Compound, Case, Method, Fe–F bond length [angstrom], Shortest Fe–O(water) distance [angstrom], Greatest iron–oxygen bond length to an aqua ligand [angstrom]
aqueous [FeF(H₂O)₅]⁺ ion, "oct., mult. = 5", B3LYP-D4/C-PCM with no outer waters, 1.920, 2.195, 2.211